Calculations on the reaction O-H* + Ru(EtCp)2 → O-Ru(EtCp)* + EtCpH (Ru(EtCp)2 = bis(ethylcyclopentadienyl)ruthenium) at a full inhibitor layer of bis(dimethylamino)dimethylsilane (bound by SiMe2(NMe2)2 + H* → SiC4H12N* + C2H7N; 2.1 per nm²), less one molecule per cell, on non-crystalline SiO₂ with 4.1 surface OH groups per square nanometer (1.45 nm² surface unit cell, gas-phase pressure of 10 Pa) with transition-state theory on rev-vdW-DF2//r2SCAN+rVV10 (remark: not checked against measurements; one patch of a glass that a learned potential made; the reference layer relaxed to a lower form; the slab has a lower form; with estimated vibrations) yield a Arrhenius activation energy of the reaction from the adsorbed state (250 °C) of 2.19 eV, a log10 of the rate constant of the reaction from the adsorbed state in s⁻¹ (250 °C) of -10.1, a log10 of the reverse rate constant in s⁻¹ (250 °C) of 7.2, a Arrhenius activation energy of desorption of the gaseous product (250 °C) of 1.33 eV, a log10 of the rate constant of desorption of the gaseous product in s⁻¹ (250 °C) of 5.0 and a log10 of the reaction probability per collision (250 °C) of -23.2.
With transition-state theory on rev-vdW-DF2//r2SCAN+rVV10, we obtain for the reaction Hf(NMe2)4 → C8H23HfN4* + H* (by C-H scission, on the surface's metal atoms; Hf(NMe2)4 = tetrakis(dimethylamido)hafnium) at a full inhibitor layer of pyridine (bound by pyridine → C5H4N* + ½ H2; 4.5 per nm²), less one molecule per cell, on bare (100) face of TiN (1.78 nm² surface unit cell, gas-phase pressure of 10 Pa) (remark: not checked against measurements; a higher saddle may lie on the way; its electronic state is in doubt; with estimated vibrations) a Arrhenius activation energy of the reaction from the adsorbed state (250 °C) of 2.36 eV and a log10 of the rate constant of the reaction from the adsorbed state in s⁻¹ (250 °C) of -15.0.
With transition-state theory on rev-vdW-DF2//r2SCAN+rVV10, we obtain for the reaction N-H* + MoO2Cl2 → N-MoO2Cl* + HCl at a full inhibitor layer of HCOOH (bound by HCOOH + NH2* → CHO2* + NH3; 4.3 per nm²), less one molecule per cell, on non-crystalline Si₃N₄ with 4.3 surface NH₂ and 4.3 surface NH per square nanometer (1.16 nm² surface unit cell, gas-phase pressure of 10 Pa) (remark: not checked against measurements; its edge-sharing tetrahedra may be unusually reactive; one patch of a glass that a learned potential made; the slab has a lower form; with estimated vibrations) a Arrhenius activation energy of the reaction from the adsorbed state (400 °C) of 1.13 eV, a log10 of the rate constant of the reaction from the adsorbed state in s⁻¹ (400 °C) of 4.7, a log10 of the reverse rate constant in s⁻¹ (400 °C) of 7.3, a Arrhenius activation energy of desorption of the gaseous product (400 °C) of 0.38 eV, a log10 of the rate constant of desorption of the gaseous product in s⁻¹ (400 °C) of 11.8 and a log10 of the reaction probability per collision (400 °C) of -5.5.
With transition-state theory on ωB97M-V//r2SCAN+rVV10, we obtain for the reaction C2H5O* + H2O → EtOH + OH* at a full inhibitor layer of ethanol (bound by EtOH + OH* → C2H5O* + H2O; 5.4 per nm²) on non-crystalline Al₂O₃ with 7.2 surface OH groups per square nanometer (1.11 nm² surface unit cell, gas-phase pressure of 10 Pa) (remark: r2SCAN+rVV10 missed its lab check on layers' densities and losses; one patch of a glass that a learned potential made; the reference surface relaxed to a lower form; the slab has a lower form) a Arrhenius activation energy of the reaction from the adsorbed state (250 °C) of 0.83 eV, a log10 of the rate constant of the reaction from the adsorbed state in s⁻¹ (250 °C) of 4.3, a log10 of the reverse rate constant in s⁻¹ (250 °C) of 11.2 and a log10 of the reaction probability per collision (250 °C) of -4.7.
With transition-state theory on rev-vdW-DF2//r2SCAN+rVV10, we obtain for the reaction [C6H4N3]H* + Hf(NMe2)4 → [C6H4N3]Hf(NMe2)3* + HNMe2 (Hf(NMe2)4 = tetrakis(dimethylamido)hafnium) at a full inhibitor layer of benzotriazole (bound by benzotriazole → C6H5N3*; 1.9 per nm²) on clean (0001) facet of Ru (1.57 nm² surface unit cell, gas-phase pressure of 10 Pa) (remark: not checked against measurements; a higher saddle may lie on the way; with estimated vibrations) a Arrhenius activation energy of the reaction from the adsorbed state (250 °C) of 0.44 eV, a log10 of the rate constant of the reaction from the adsorbed state in s⁻¹ (250 °C) of 8.9, a log10 of the reverse rate constant in s⁻¹ (250 °C) of 7.3 and a log10 of the reaction probability per collision (250 °C) of -4.5.
With transition-state theory on optB88-vdW//r2SCAN+rVV10, we obtain for the reaction MoCl5 → MoCl4* + Cl* at a full inhibitor layer of 1-hexyne (bound by BuCCH → C6H9* + ½ H2; 5.4 per nm²), less one molecule per cell, on bare W(110) (1.48 nm² cell, gas at 10 Pa) (remark: not checked against measurements; an unconfirmed saddle; other bonds change too; the adsorbed precursor is ionized, so this holds only at about one per cell; the inhibitors move aside, over an unknown barrier; the top may be a constrained point on the way into the layer; with estimated vibrations) a Arrhenius activation energy of the reaction from the adsorbed state (400 °C) of 0.61 eV, a log10 of the rate constant of the reaction from the adsorbed state in s⁻¹ (400 °C) of 6.8 and a log10 of the forward rate per site in s⁻¹, ignoring the reverse reaction (400 °C) of 2.7.
With transition-state theory on rev-vdW-DF2//r2SCAN+rVV10, we obtain for the reaction [C6H17N2Si]* + Mo(NtBu)2(NMe2)2 → NMe2* + [C6H17N2Si]Mo(NtBu)2(NMe2)* (Mo(NtBu)2(NMe2)2 = bis(tert-butylimido)bis(dimethylamido)molybdenum) at a full inhibitor layer of bis(dimethylamino)dimethylsilane (bound by SiMe2(NMe2)2 → SiC6H17N2* + ½ H2; 2.0 per nm²) on bare Mo(110) (1.54 nm² cell, gas at 10 Pa) (remark: not checked against measurements; a higher saddle may lie on the way; from a constrained structure, not a true saddle; with estimated vibrations) a Arrhenius activation energy of the reaction from the adsorbed state (250 °C) of 3.39 eV, a log10 of the rate constant of the reaction from the adsorbed state in s⁻¹ (250 °C) of -23.1, a log10 of the reverse rate constant in s⁻¹ (250 °C) of -3.6 and a log10 of the reaction probability per collision (250 °C) of -37.6.